Q: What does RPBE give for elemental silicon (Si) (Fd-3m, #227) (fully relaxed (001)[100] shear deformation) (remark: not checked against measurements; in r2SCAN an instability sets in before the peak)?
A: The engineering shear strain at peak shear stress is 24.5 %.

Task: estimate the RPBE result for the Cu vacancy on fcc Cu(110) (in a larger cell of 160 sites, ideal cut) (remark: the same calculation in r2SCAN missed its lab check on pure metals' adatoms).
Answer: energy barrier to migration parallel to [-110] 0.54 eV and migration barrier perpendicular to [-110] 0.73 eV

Task: estimate the ωB97M-V//PBE0-D3(BJ) result for the gas-phase reaction AsCl2(NH2) → AsCl2 + NH2 (remark: not checked against measurements).
Answer: ΔH_diss(298 K) of the bond 290.6 kJ/mol, Gibbs energy change on reaction at 298 K and 1 bar 245 kJ/mol, Gibbs energy change on reaction at 500 K and 1 bar 214 kJ/mol and Gibbs energy change on reaction at 700 K and 1 bar 183 kJ/mol

Task: estimate the r²SCAN+rVV10 result for Li single atom on pristine 1T-phase HfSe2 monolayer, free-standing (activated state for permeation through the membrane) (remark: the spin state depends on the k-mesh).
Answer: Li magnetic moment (Hirshfeld) 0.00 μB and net spin moment 1 μB

Task: estimate the ωB97M-V//r²SCAN+rVV10 result for the reaction O-H* + SiH3(NiPr2) → O-SiH3* + HNiPr2 (first ligand exchange) on hydroxylated α-Al2O3(0001), with 15.3 bridging OH per nm² (1.37 nm² cell) (remark: r2SCAN+rVV10 missed its lab check on barriers).
Answer: E_a (relative to the adsorbed state) 1.17 eV, ΔE_TS with reactants at infinite separation as reference 0.44 eV, reverse activation energy from the adsorbed products 1.74 eV and maximum uphill energy along the full pathway through desorption, from any state to any later one 1.17 eV

Task: estimate the rev-vdW-DF2 result for AlH(CH3)Cl on Al/Ir-terminated IrAl(110) (remark: this method missed its lab check; a bond is so stretched that an adsorbate may be little more than its pieces).
Answer: adsorption energy E_ads (negative = bound) -3.05 eV and E_f (vs. Al(s), CH4(g), HCl(g), H2(g)) -3.08 eV

Q: What does r2SCAN meta-GGA give for substitutional copper on an hafnium site in a-Hf41Si11N48 (sample mean, one value per site) (remark: not checked against measurements; a learned potential made the glass)?
A: The substitutional formation energy referenced to bulk Cu and bulk Hf is 3.02 eV.

Q: What does DD-PBE0 on r²SCAN geometries give for an extra Li atom in porous organosilicate glass (SiCOH) with two methyl groups to three Si (Fermi level at mid-gap) (remark: not checked against measurements; the glass is a bond-switching model)?
A: The energetically favoured charge state is 1 e.

Task: estimate the r²SCAN with HSE06 band edges result for Cl replacing N (Cl_N) in boron nitride (BN) (F-43m, #216) (remark: a charge may not be stable).
Answer: lowest stable charge state -2 e

Task: estimate the transition-state theory on rev-vdW-DF2//r²SCAN+rVV10 (no better than guessing on published processes) result for the initial uptake of triethylaluminium after the inhibitor (dimethylamino)trimethylsilane (100 Pa; a full layer wherever it stays) on clean (110) surface of molybdenum in comparison with amorphous SiO2 bearing 4.1 OH per square nanometer (precursor pressure of 10 Pa) (remark: this method missed its lab check on sticking probabilities; first steps on ideal surfaces, not a film's selectivity; one patch of a glass that a learned potential made; the limits are for a further step that takes 1 s or no time; the slab has a lower form; this approach missed its lab check on selectivity; uptake on Mo(110) may be too high; uptake on SiO2 may be too high).
Answer: lower limit of log10 r_uptake(Mo(110)) − log10 r_uptake(SiO2) at 250 °C 18.3 and upper end of the range of log10(rate on Mo(110) / rate on SiO2) for uptake at 250 °C 19.3

Q: What does transition-state theory on optB88-vdW//r²SCAN+rVV10 give for the reaction BuSH → SBu* + H* (by S-H scission; BuSH = butanethiol) on amorphous WO3 with 4.1 OH per nm² (a model of tungsten's native oxide) (1.46 nm² cell, gas at 10 Pa) (remark: r2SCAN+rVV10 missed its lab check on sticking probabilities; one patch of a glass that a learned potential made; with estimated vibrations)?
A: The common logarithm of the forward reaction rate coefficient (per second, from the adsorbed state) at 250 °C is 1.2.

Task: estimate the scalar-relativistic r²SCAN result for an isolated pair of neutral Ne and Zr atoms (lowest electronic state found).
Answer: relative energy E_rel of the second-lowest vs. the lowest electronic configuration found at 2 Å 0.09 eV, relative energy E_rel of the second-lowest vs. the lowest electronic configuration found at 2.2 Å 0.23 eV, relative energy E_rel of the second-lowest vs. the lowest electronic configuration found at 2.4 Å 0.21 eV, relative energy E_rel of the second-lowest vs. the lowest electronic configuration found at 2.6 Å 0.16 eV and relative energy E_rel of the second-lowest vs. the lowest electronic configuration found at 2.8 Å 0.11 eV

Task: estimate the r²SCAN+rVV10 result for La:HfO2 in the non-polar Pbcn phase, with La on 12.5% of cation sites and compensating V_O on 3.12% of O sites (zero stress, one Hf28La4O62 special quasirandom structure (SQS)) (remark: not checked against measurements).
Answer: calculated band-gap energy (counting any defect levels) 4.0 eV

Task: estimate the RPA@PBEsol//r²SCAN+rVV10 result for HCl adsorbed on H-terminated 4H-SiC(0001), with one H on each top Si atom (undissociated, 1.02 molecules/nm²) (remark: not checked against measurements).
Answer: adsorption energy (negative if bound) -0.06 eV

Q: What does ωB97M-V without VV10//ωB97X-D3(BJ) give for gaseous GeCp2 (name: bis(cyclopentadienyl)germanium) (remark: not checked against measurements)?
A: The electronic contribution to the mean static polarizability is 22.3 Å³.

Task: estimate the scalar-relativistic r²SCAN result for the Cd–Xe pair (neutral atoms, isolated) (lowest of the calculated electronic states).
Answer: HOMO energy at 0.35 Å -6.03 eV, HOMO energy at 0.4 Å -5.88 eV, HOMO energy at 0.45 Å -4.98 eV, HOMO energy at 0.5 Å -4.69 eV, HOMO energy at 0.6 Å -3.75 eV and HOMO energy at 0.7 Å -3.67 eV

Task: estimate the scalar-relativistic CCSD(T) result for the Co–Hf pair (neutral atoms, isolated) (lowest electronic state found, head-on collision, vs. center-of-mass energy) (remark: not checked against measurements; lacks spin-orbit coupling, which matters here).
Answer: r_min(E = 3 eV) 1.537 Å and r_min(E = 10 eV) 1.410 Å

Q: What does r2SCAN meta-GGA give for an In atom (bonded to 6 O; 2.60 Å from the defect) at an O vacancy (charge +2; the missing O was bonded to 3 In and 1 Zn; nearest metals Zn at 1.9 Å, In at 2.3 Å, In at 2.6 Å, In at 2.7 Å and In at 3.2 Å) in indium zinc oxide (amorphous, 2 In per 1 Zn) (remark: such values missed their lab check, which had only other elements; a learned potential made the glass)?
A: The ¹¹⁵In C_Q is -278 MHz and the asymmetry parameter η of the electric field gradient tensor is 0.50.

Q: What does BEEF-vdW on rescaled rev-vdW-DF2 geometries give for a single Ti-for-Co substitution 0.1 Å under the mixed Co–Si termination of CoSi(100) (remark: the same calculation in rev-vdW-DF2 missed its lab check on pure metals)?
A: The energy of segregation from the corresponding site 4.3 Å deep to this site (negative if favorable) is -1.07 eV.

Task: estimate the r²SCAN with semicore states result for a Ga atom (bonded to 4 O at 1.84 to 1.96 Å) in amorphous In-Ga-Zn oxide (In:Ga:Zn = 4:2:3) (defect-free, quenched sample 5) (remark: such values missed their lab check; a learned potential made the glass).
Answer: ⁷¹Ga QCC (C_Q) 15.2 MHz

Task: estimate the ωB97M-V//ωB97X-D3(BJ) result for the gas-phase dissociation GaMe(SH)⁺ → GaMe + SH⁺ (remark: not checked against measurements).
Answer: energy of dissociation at 0 K 5.78 eV

Q: What does transition-state theory on r²SCAN+rVV10 give for the etch step (*O)2SiF2 + HBr(g) → (*O)SiBrF2 + *OH (HBr breaking the Si-O back bond; once the site has reacted with 1 HF) on α-cristobalite SiO2(101) at a single-silanol coverage of 4.9 groups/nm² (in-plane cell area of 1.63 nm²) (remark: this method missed its lab check on barriers)?
A: The log10 of the elementary-step rate per free surface site in s⁻¹ from the gas at p = 1 Torr and T = 25 °C is -17.2, the log10 of the elementary-step rate per free surface site in s⁻¹ from the gas at p = 1 Torr and T = 250 °C is -9.1, the log10 of the elementary-step rate per free surface site in s⁻¹ from the gas at p = 1 Torr and T = 600 °C is -4.6, the log₁₀[k(25 °C)/s⁻¹] for reaction from the adsorbed complex is -13.8, the log₁₀[k(250 °C)/s⁻¹] for reaction from the adsorbed complex is -2.8 and the log₁₀[k(600 °C)/s⁻¹] for reaction from the adsorbed complex is 3.1.

Q: What does ωB97M-V//r²SCAN+rVV10 give for the reaction N-AlEt2* + NH3 + NH3 → N-AlEt(NH2)* + C2H6 + NH3 (co-reactant's ligand exchange; following N-H* + AlEt3 → N-AlEt2* + C2H6; the grafted Al is bonded to one N and one NH2 of the surface) on AlN(10-10) surface terminated by one NH2 per top-layer Al and one H per top-layer N (surface supercell of 0.93 nm²) (remark: r2SCAN+rVV10 missed its lab check on barriers; a higher saddle may lie on the way; a lower path may exist)?
A: The E_a (relative to the adsorbed state) is 2.00 eV, the ΔE_TS with reactants at infinite separation as reference is 1.17 eV and the reverse activation energy from the adsorbed products is 2.64 eV.

Task: estimate the r²SCAN+rVV10 result for the etch step (*Si)Si(OH)3 + H2O(g) + H2O(g) → *SiH + H2O(g) + Si(OH)4(g) (H2O breaking the last Si-Si back bond, with a second H2O as the proton's relay; once the site has reacted with 2 H2O) on (100) surface of Si0.5Ge0.5 in the 2×1 reconstruction with one H at each end of every dimer (Si site with initial bond lengths Si–O 1.63, 1.64, 1.65 Å and Si–Si 2.36 Å, 2.36 Å bond cleaved, 1.22 nm² cell) (remark: its k-points omit Γ, so the gap may be too wide; may include the relief of strain in an etched pit; one random arrangement of the alloy).
Answer: top of the slab's occupied states relative to vacuum at the end of the step, with any evolved gas removed -5.07 eV and E_LUMO of the reacted slab (E_vac = 0, any gas product removed) -3.24 eV

Q: What does ωB97X-D3(BJ) give for gaseous CF2I2⁺ (doublet, rearranged, cation of: difluorodiiodomethane)?
A: The Hirshfeld charge of the carbon atom is 0.14 e, the partial charge per F atom (Hirshfeld) is -0.01 e, the partial charge per I atom (Hirshfeld) is 0.43 e, the Hirshfeld N_α − N_β for the C atom is 0.02, the Hirshfeld N_α − N_β for each F atom is 0.00 and the Hirshfeld N_α − N_β for each I atom is 0.49.

Task: estimate the r2SCAN meta-GGA result for an In atom (bonded to 5 O; 3.17 Å from the defect) at an O vacancy holding one H (charge -1; as H on metal; the missing O was bonded to 2 Ga and 1 Zn; nearest metals Ga at 1.9 Å, Zn at 2.1 Å, Ga at 2.7 Å, Ga at 3.1 Å and Zn at 3.4 Å) in InGaZnO4 (amorphous) (remark: such values missed their lab check, which had only other elements; a learned potential made the glass; it may ionize in a larger cell; metals trap two of the electrons, and in HSE06 such forms are almost never as stable as charge +1).
Answer: ¹¹⁵In C_Q 143 MHz and asymmetry parameter η of the electric field gradient tensor 0.24

Q: What does LAK on r²SCAN geometries give for a Ga atom (bonded to 4 O; 3.65 Å from the defect) at interstitial H (charge +1; as a hydroxyl; nearest metals Ga at 2.4 Å, Ga at 2.6 Å, In at 2.7 Å, Ga at 2.9 Å and Ga at 3.6 Å) in amorphous In-Ga oxide (In:Ga = 1:5) (remark: such values missed their lab check; a learned potential made the glass)?
A: The ⁷¹Ga QCC (C_Q) is 17.4 MHz.

Task: estimate the r²SCAN ΔSCF on r²SCAN+rVV10 geometries result for a C atom (in CH3; bonded to 3 H, and to Ru of the surface) of reacted HfCp2Me2 (split into C11H13Hf (on O) and CH3 (on Ru)) on Ru(0001), with a quarter layer of O in hcp hollows (2×2) (coverage 0.99 per nm²) (remark: its lab check passed, but had no case like this; other products may be lower).
Answer: C 1s core-electron binding energy (CEBE) from E_F on a scale anchored to one measured line 282.59 eV

Task: estimate the r2SCAN meta-GGA result for Mn-segregated Cu(111)/wz-AlN(000-1) coincidence interface, N-terminated (site of lowest segregation energy, one solute atom per 0.72 nm², near-coincidence match of 13:9 surface cells, in-plane rotation 13.9°, misfit accommodated by straining AlN -2.2% and -2.2%) (remark: an idealized interface, with no sites tried inside the AlN).
Answer: distance between the manganese solute and its closest nitrogen neighbor 2.24 Å, distance between the manganese solute and its closest copper neighbor 2.53 Å, distance between the manganese solute and its closest aluminum neighbor 2.77 Å, Bader charge of solute Mn 1.07 e, local magnetic moment of the Mn solute from Hirshfeld analysis 4.18 μB and Voronoi volume V_V of solute Mn 13.1 Å³

Q: What does transition-state theory with Eckart tunneling on ωB97M-V//ωB97X-D3(BJ) give for the gas-phase abstraction SiH4 + H → SiH3 + H2?
A: The log10(k_∞/cm³ molecule⁻¹ s⁻¹) at 100 °C is -12.1, the log10(k_∞/cm³ molecule⁻¹ s⁻¹) at 200 °C is -11.6, the log10(k_∞/cm³ molecule⁻¹ s⁻¹) at 300 °C is -11.2 and the log10(k_∞/cm³ molecule⁻¹ s⁻¹) at 400 °C is -11.0.

Q: What does ωB97M-V//ωB97X-D3(BJ) give for gaseous BCl3(SMe2) (name: trichloro(dimethyl sulfide)boron) (remark: not checked against measurements)?
A: The IE_v is 10.35 eV, the ionization energy (adiabatic, cation in loosely held pieces) is 8.90 eV, the adiabatic electron affinity (anion is a weakly bound complex of fragments) is 0.80 eV and the VDE (fragmented anion, loosely held together) is 4.45 eV.

Task: estimate the r²SCAN+rVV10//rev-vdW-DF2 result for CCHCHCHCHO(ads) → CCHCHCHCO(ads) + H(ads) on the Ni(111) surface (remark: the same calculation in rev-vdW-DF2 missed its lab check).
Answer: forward activation barrier from the adsorbed reactant 0.67 eV